According to PBEsol ΔSCF on r2SCAN+rVV10 geometries, an O atom (bonded to C; O-C 1.13 Å) of intact adsorbed Mo(CO)6 on bare β-Si3N4(0001) (coverage 0.67 per nm²) (remark: its lab check passed, but had no case like this; the surface is metastable, as it has a lower form; at best metastable, as a reacted form is lower; less sure, as electrons probably drifted into a level that the hole pulls down) has an O 1s binding energy (referenced to the vacuum level of the adsorbate-free surface, calibrated to one measured line) of 539.72 eV.
According to PBEsol ΔSCF on r2SCAN geometries, an O atom (bonded to 4 Hf at 2.11 to 2.32 Å; 2.5 Å from the defect's centre; 3.5 Å into the amorphous HfO2 from the electrode's outer plane) at H on O's site (1.3 Å outside the electrode's outer plane) in a stack of amorphous HfO2 between W(110) electrodes with 6.2 more O per nm² (remark: atoms' shifts narrowly missed their lab check; one small model of the interface; the stack has a lower, rebuilt form; the oxide's binding energies are probably too high) has a Fermi-level-referenced O 1s binding energy (calibrated with one measured line) of 531.35 eV.
At the HSE06 ΔSCF on r2SCAN+rVV10 geometries level, an O atom (in C2F3O2; bonded to C; accepting an H bond from O) of reacted CF3COOH (split into C2F3O2 (on Cu) and H (on O)) on clean Cu$_{2}$O(111) (adsorbate coverage of 0.81 per nm²) (remark: its lab check passed, but had no case like this; another termination may be more stable; the surface is metastable, as it has a lower form; includes a rearrangement of the slab; other products may be lower; less sure, as electrons probably drifted into a level that the hole pulls down) shows an O 1s binding energy (referenced to the vacuum level of the adsorbate-free surface, calibrated to one measured line) of 537.05 eV and a ΔBE(O 1s) vs. the substrate peak of 1.38 eV.
According to r2SCAN ΔSCF on r2SCAN+rVV10 geometries, a surface O atom (bonded to 2 H and Hf; donating an H bond to F; 0.2 Å above the adsorbate-free surface's top heavy atom) beside reacted HF (split into F (on Hf) and H (on O)) on HfO$_{2}$($\bar{1}$11) (monoclinic, hydroxylated, 2.3 terminal OH + 2.3 bridging OH + 2.3 H$_{2}$O per nm²) (adsorbate coverage of 0.76 per nm²) (remark: its lab check passed, but had no case like this; other products may be lower) has an O 1s binding energy (referenced to the vacuum level of the adsorbate-free surface, calibrated to one measured line) of 538.57 eV, a ΔBE(O 1s) vs. the substrate peak of 3.83 eV, an initial-state component of the O 1s binding energy shift with respect to the substrate line of 1.85 eV and a final-state relaxation term in BE(O 1s) − BE(substrate O 1s) of 1.98 eV.
According to HSE06 ΔSCF on r2SCAN+rVV10 geometries, an O atom (bonded to H and C; donating an H bond to O) of intact adsorbed acetylacetone (enol) on ZnO(10$\bar{1}$0) (wurtzite), fluorinated, 11.9 F per square nanometre (adsorbate coverage of 0.75 per nm²) (remark: its lab check passed, but had no case like this; the surface is metastable, as it has a lower form; at best metastable, as a reacted form is lower; a bond of the surface opens) has an O 1s binding energy (referenced to the vacuum level of the adsorbate-free surface, calibrated to one measured line) of 540.21 eV and a ΔBE(O 1s) vs. the substrate peak of 2.96 eV.
At the PBEsol ΔSCF on r2SCAN+rVV10 geometries level, an O atom (bonded to Mo, and to In of the surface; one of 2 alike) of intact adsorbed MoO2Cl2 on bare InP(110) (coverage 0.68 per nm²) (remark: its lab check passed, but had no case like this; less sure, as electrons probably drifted into a level that the hole pulls down) shows an O 1s binding energy (referenced to the vacuum level of the adsorbate-free surface, calibrated to one measured line) of 535.81 eV.
According to PBEsol ΔSCF on r2SCAN+rVV10 geometries, an O atom (bonded to C and Hf; O-C 1.43 Å, O-Hf 1.97 Å; one of 2 alike) of intact adsorbed Hf(OtBu)4 on am-Al$_{2}$O$_{3}$ with a surface OH concentration of 7.2 per nm² (adsorbate coverage of 0.45 per nm²) (remark: its lab check passed, but had no case like this; one small patch, and a learned potential made the glass; the surface is metastable, as it has a lower form; partly dissociated, with a bond stretched by over 18%; a bond of the surface opens) has an O 1s binding energy (referenced to the vacuum level of the adsorbate-free surface, calibrated to one measured line) of 535.54 eV and a ΔBE(O 1s) vs. the substrate peak of -0.51 eV.
According to r2SCAN ΔSCF, an O atom (bonded to 3 Hf at 2.04 to 2.13 Å; 2.0 Å from the defect's centre; 3.5 Å into the amorphous HfO2 from the electrode's outer plane) at interstitial H (1.6 Å into the amorphous HfO2 from the electrode's outer plane) in a stack of amorphous HfO$_{2}$ sandwiched between TiN(001) electrodes (remark: atoms' shifts narrowly missed their lab check; one small model of the interface; the stack has a lower, rebuilt form; includes a wider rearrangement of the stack; atoms move off their sites; the oxide's binding energies are probably too high) has a Fermi-level-referenced O 1s binding energy (calibrated with one measured line) of 531.06 eV.
According to r2SCAN ΔSCF on r2SCAN+rVV10 geometries, an O atom (bonded to C, and to 2 Ga of the surface) of intact adsorbed HCOOH on bare β-Ga$_{2}$O$_{3}$ (010) surface (adsorbate coverage of 0.73 per nm²) (remark: its lab check passed, but had no case like this; the surface is metastable, as it has a lower form; at best metastable, as a reacted form is lower; a bond of the surface opens) has an O 1s binding energy (referenced to the vacuum level of the adsorbate-free surface, calibrated to one measured line) of 537.44 eV, a ΔBE(O 1s) vs. the substrate peak of 1.10 eV, an initial-state component of the O 1s binding energy shift with respect to the substrate line of 0.72 eV and a final-state relaxation term in BE(O 1s) − BE(substrate O 1s) of 0.38 eV.
At the PBEsol ΔSCF on r2SCAN geometries level, an O atom (bonded to 1 Ti at 2.00 Å and 2 Hf at 2.00 to 2.04 Å; 4.1 Å from the defect's centre; 2.0 Å into the amorphous HfO2 from the electrode's outer plane) at a C vacancy (2.0 Å into the electrode from the electrode's outer plane) in a stack of amorphous HfO$_{2}$ sandwiched between Ti$_{3}$AlC(001) electrodes (remark: atoms' shifts narrowly missed their lab check; one small model of the interface; the stack's own moments are left out; the oxide's binding energies are probably too high) shows a Fermi-level-referenced O 1s binding energy (calibrated with one measured line) of 530.95 eV.
According to HSE06 ΔSCF on r2SCAN+rVV10 geometries, a surface O atom (bonded to H and 3 La, and to Mo of the adsorbate; donating an H bond to Cl; 0.1 Å below the adsorbate-free surface's top heavy atom) beside intact adsorbed MoO2Cl2 on hydroxylated hexagonal La2O3(0001), with 10.0 OH per nm² (coverage 0.83 per nm²) (remark: its lab check passed, but had no case like this; one of several forms of this termination; the surface is metastable, as it has a lower form; partly dissociated, with a bond stretched by over 18%; a bond of the surface opens; a little less sure, as it converged slowly) has an O 1s binding energy (referenced to the vacuum level of the adsorbate-free surface, calibrated to one measured line) of 534.54 eV.
At the HSE06 ΔSCF on r2SCAN+rVV10 geometries level, a surface O atom (bonded to H and 2 Ti; 1.2 Å below the adsorbate-free surface's top heavy atom) beside intact adsorbed SiF4 on hydroxylated anatase TiO2(001), with 4.7 terminal OH per nm² (coverage 0.78 per nm²) (remark: its lab check passed, but had no case like this; the real surface's full reconstruction is left out) shows an O 1s binding energy (referenced to the vacuum level of the adsorbate-free surface, calibrated to one measured line) of 537.15 eV and a ΔBE(O 1s) vs. the substrate peak of 1.39 eV.
According to RPBE ΔSCF on r2SCAN+rVV10 geometries, an O atom (bonded to 3 Ir of the surface) of the adsorbed product of the step MoO2Cl2 → MoOCl2* + O* on clean Ir(111) (adsorbate coverage of 0.98 per nm²) (remark: its lab check passed, but had no case like this; the product may have lower forms) has an O 1s core-level binding energy relative to E$_{F}$ (calibrated against one experimental peak) of 530.25 eV.
At the PBEsol ΔSCF on r2SCAN+rVV10 geometries level, an O atom (in C4H10GaO3; bonded to 2 O) of the adsorbed product of the step O-GaEt2* + O3 → O-GaEt(OOOEt)* (earlier: GaEt3 binds at O-H and loses Et as C2H6) on low-cristobalite SiO$_{2}$ (101) facet terminated by single silanols at 4.9/nm² (adsorbate coverage of 0.61 per nm²) (remark: its lab check passed, but had no case like this; the product may have lower forms; less sure, as electrons probably drifted into a level that the hole pulls down) shows an O 1s binding energy (referenced to the vacuum level of the adsorbate-free surface, calibrated to one measured line) of 539.94 eV and a ΔBE(O 1s) vs. the substrate peak of 2.00 eV.
According to HSE06 ΔSCF on r2SCAN+rVV10 geometries, an O atom (in C12H10Co2O6; bonded to C, and to Zr of the surface; O-C 1.24 Å, O-surface Zr 2.22 Å) of reacted dicobalt hexacarbonyl tert-butylacetylene (rearranged) on bare monoclinic ZrO2(-111) (coverage 0.75 per nm²) (remark: its lab check passed, but had no case like this; other products may be lower) has an O 1s binding energy (referenced to the vacuum level of the adsorbate-free surface, calibrated to one measured line) of 536.68 eV and a ΔBE(O 1s) vs. the substrate peak of 1.51 eV.
At the PBEsol ΔSCF on r2SCAN+rVV10 geometries level, a surface O atom (bonded to 3 Ru, and to W of the adsorbate; 0.1 Å above the adsorbate-free surface's top heavy atom) beside intact adsorbed WCl5 on Ru(0001) slab with an ordered (2×2) overlayer of O adatoms in threefold hcp positions (¼ monolayer) (adsorbate coverage of 0.99 per nm²) (remark: its lab check passed, but had no case like this) shows an O 1s core-level binding energy relative to E$_{F}$ (calibrated against one experimental peak) of 531.41 eV.
At the r2SCAN ΔSCF on r2SCAN+rVV10 geometries level, a surface O atom (bonded to H and 3 In; 0.1 Å above the adsorbate-free surface's top heavy atom) beside reacted H2S (split into SH (on In) and H (on O)) on bare bixbyite In2O3(111) (coverage 0.56 per nm²) (remark: its lab check passed, but had no case like this; other products may be lower) shows an O 1s binding energy (referenced to the vacuum level of the adsorbate-free surface, calibrated to one measured line) of 537.03 eV, a ΔBE(O 1s) vs. the substrate peak of 2.09 eV, an initial-state component of the O 1s binding energy shift with respect to the substrate line of 0.95 eV and a final-state relaxation term in BE(O 1s) − BE(substrate O 1s) of 1.14 eV.
At the PBEsol ΔSCF on r2SCAN+rVV10 geometries level, a surface O atom (bonded to Ga, and to Si of the adsorbate; 0.9 Å below the adsorbate-free surface's top heavy atom) beside the adsorbed product of the step O-Si(OEt)3* + H2O → O-Si(OH)(OEt)2* + EtOH (earlier: Si(OEt)4 binds at O-H and loses OEt as EtOH) on am-InGaZnO$_{4}$ with a surface OH concentration of 6.9 per nm² (adsorbate coverage of 0.86 per nm²) (remark: its lab check passed, but had no case like this; one small patch, and a learned potential made the glass; the surface is metastable, as it has a lower form; the product may have lower forms) shows an O 1s binding energy (referenced to the vacuum level of the adsorbate-free surface, calibrated to one measured line) of 535.40 eV and a ΔBE(O 1s) vs. the substrate peak of 0.76 eV.
At the r2SCAN ΔSCF on r2SCAN+rVV10 geometries level, an O atom (in O3Ru; bonded to Ru, and to Si of the surface; O-Ru 2.10 Å, O-surface Si 1.58 Å) of reacted RuO4 (split into O3Ru (on Co and Si) and O (on Co and Si)) on bare CoSi2(111), ending in a Si-Co-Si trilayer (coverage 0.91 per nm²) (remark: its lab check passed, but had no case like this; other products may be lower) shows an O 1s core-level binding energy relative to E$_{F}$ (calibrated against one experimental peak) of 528.89 eV.
According to PBEsol ΔSCF on r2SCAN+rVV10 geometries, a surface O atom (bonded to Ge, and to Si of the adsorbate; level with the adsorbate-free surface's top heavy atom) beside the adsorbed product of the step O-H* + SiH2(NEt2)2 → O-SiH2(NEt2)* + HNEt2 on germanium (100) surface (2×1) whose dimers each carry one hydrogen atom and one OH group, with all the groups on the same side of the row (adsorbate coverage of 0.78 per nm²) (remark: its lab check passed, but had no case like this; the product may have lower forms) has an O 1s binding energy (referenced to the vacuum level of the adsorbate-free surface, calibrated to one measured line) of 535.72 eV.
According to RPBE ΔSCF on r2SCAN+rVV10 geometries, an O atom (bonded to 3 Cu of the surface; one of 2 alike) of the adsorbed product of the step O2 → O* + O* (O2 dissociates at its O-O bond) on clean Cu(111) (adsorbate coverage of 1.14 per nm²) (remark: the product may have lower forms) has an O 1s core-level binding energy relative to E$_{F}$ (calibrated against one experimental peak) of 529.12 eV.